Crystal & Case & Theory & Remark & Result \\
\hline
hexagonal AlN (layered, basal planes fixed flat) with site occupancies of 8.33% Be (cation) and 8.33% O (anion) & unstressed, disorder represented by a single Al$_{44}$Be$_4$N$_{44}$O$_4$ quasirandom cell & r2SCAN+rVV10 & - & Bader charge of Al (average) 2.53 e; Bader charge of Be (average) 1.75 e; Bader charge of N (average) -2.53 e; Bader charge of O (average) -1.78 e \\
Cr-substituted wurtzite AlN (50% cation-site substitution) & unstressed, disorder represented by a single Al$_{24}$Cr$_{24}$N$_{48}$ quasirandom cell & r2SCAN+rVV10 & an electronic state is unsure & Bader charge of Al (average) 2.50 e; Bader charge of Cr (average) 1.55 e; Bader charge of N (average) -2.03 e \\
Y-substituted wurtzite AlN (33.3% cation-site substitution) & unstressed, disorder represented by a single Al$_{32}$Y$_{16}$N$_{48}$ quasirandom cell & r2SCAN+rVV10 & - & Bader charge of Al (average) 2.48 e; Bader charge of Y (average) 1.96 e; Bader charge of N (average) -2.31 e \\
wz-AlN with Si and compensating vacancies on 6.25% and 2.08% of the cation lattice sites, respectively & (0001) film, equibiaxial strain +2%, one SQS realization, cell contents Al$_{44}$Si$_3$N$_{48}$ & r2SCAN+rVV10 & - & Bader charge of Al (average) 2.50 e; Bader charge of Si (average) 3.14 e; Bader charge of N (average) -2.49 e \\
NaCl-type Al$_{0.75}$Sc$_{0.25}$N with hafnium substituting for 8.33% of the cations and carbon for 8.33% of the anions & unstressed, disorder represented by a single Al$_{32}$Sc$_{12}$Hf$_4$C$_4$N$_{44}$ quasirandom cell & r2SCAN+rVV10 & - & Bader charge of Al (average) 2.52 e; Bader charge of Sc (average) 1.88 e; Bader charge of Hf (average) 2.30 e; Bader charge of N (average) -2.31 e; Bader charge of C (average) -2.60 e \\
non-polar orthorhombic (Pbcn) HfO2 with Al on 6.25% of the cation sites and compensating vacancies on 1.56% of the O sites & clamped to the polar phase's (001) plane at -1% biaxial strain, in its own lowest orientation, one quasi-random Hf30Al2O63 cell & r2SCAN+rVV10 & - & Bader charge of Al (average) 2.60 e; Bader charge of Hf (average) 2.73 e; Bader charge of O (average) -1.39 e \\
cubic rocksalt (B1) Al$_{0.75}$Sc$_{0.25}$N with 2.08% gadolinium substitution on the cation sublattice & unstressed, disorder represented by a single Al$_{35}$Sc$_{12}$GdN$_{48}$ quasirandom cell & r2SCAN+rVV10 & - & Bader charge of Al (average) 2.53 e; Bader charge of Sc (average) 1.89 e; Bader charge of Gd (average) 1.85 e; Bader charge of N (average) -2.35 e \\
cubic rocksalt (B1) AlN with 8.33% indium substitution on the cation sublattice & unstressed, disorder represented by a single Al$_{44}$In$_4$N$_{48}$ quasirandom cell & r2SCAN+rVV10 & - & Bader charge of Al (average) 2.54 e; Bader charge of In (average) 1.75 e; Bader charge of N (average) -2.47 e \\
non-polar orthorhombic (Pbcn) Hf0.5Zr0.5O2 with Al on 12.5% of the cation sites and F on 6.25% of the anion sites & stress-free, one quasi-random Hf14Zr14Al4O60F4 cell & r2SCAN+rVV10 & - & Bader charge of Al (average) 2.61 e; Bader charge of Hf (average) 2.73 e; Bader charge of Zr (average) 2.70 e; Bader charge of O (average) -1.38 e; Bader charge of F (average) -0.87 e \\
zinc blende Al$_{0.67}$Sc$_{0.33}$N doped with 8.33% Gd on the cation sites & unstressed, disorder represented by a single Al$_{28}$Sc$_{16}$Gd$_4$N$_{48}$ quasirandom cell & r2SCAN+rVV10 & - & Bader charge of Al (average) 2.48 e; Bader charge of Sc (average) 1.86 e; Bader charge of Gd (average) 1.83 e; Bader charge of N (average) -2.22 e \\
layered hexagonal (held flat) Al0.83Sc0.17N with La on 2.08% of the cation sites & stress-free, one quasi-random Al39Sc8LaN48 cell & r2SCAN+rVV10 & - & Bader charge of Al (average) 2.51 e; Bader charge of La (average) 1.75 e; Bader charge of Sc (average) 1.88 e; Bader charge of N (average) -2.39 e \\
h-BN-like AlN with 16.7% In substitution on the cation sublattice, layers constrained to be planar & Al$_{40}$In$_8$N$_{48}$ SQS supercell, one configuration, coherent with wurtzite (0001) at +1% biaxial strain & r2SCAN+rVV10 & - & Bader charge of Al (average) 2.52 e; Bader charge of In (average) 1.64 e; Bader charge of N (average) -2.37 e \\
layered hexagonal (held flat) Al0.75Sc0.25N with Ga on 16.7% of the cation sites & clamped to the wurtzite phase's (0001) plane at +1% biaxial strain, one quasi-random Al28Sc12Ga8N48 cell & r2SCAN+rVV10 & - & Bader charge of Al (average) 2.52 e; Bader charge of Ga (average) 1.71 e; Bader charge of Sc (average) 1.86 e; Bader charge of N (average) -2.22 e \\
Cr-substituted wurtzite AlN (33.3% cation-site substitution) & unstressed, disorder represented by a single Al$_{32}$Cr$_{16}$N$_{48}$ quasirandom cell & r2SCAN+rVV10 & - & Bader charge of Al (average) 2.50 e; Bader charge of Cr (average) 1.55 e; Bader charge of N (average) -2.18 e \\
non-polar orthorhombic (Pbcn) HfO2 with Al on 6.25% of the cation sites, Sc on 6.25% of the cation sites and compensating vacancies on 3.12% of the O sites & stress-free, one quasi-random Hf28Al2Sc2O62 cell & r2SCAN+rVV10 & - & Bader charge of Al (average) 2.58 e; Bader charge of Hf (average) 2.73 e; Bader charge of Sc (average) 2.12 e; Bader charge of O (average) -1.38 e \\
Zn and Si co-doped wurtzite AlN (16.7% and 16.7% of cation sites, respectively) & (0001) film, equibiaxial strain -3%, one SQS realization, cell contents Al$_{32}$Zn$_8$Si$_8$N$_{48}$ & r2SCAN+rVV10 & - & Bader charge of Al (average) 2.50 e; Bader charge of Zn (average) 1.10 e; Bader charge of Si (average) 3.17 e; Bader charge of N (average) -2.38 e \\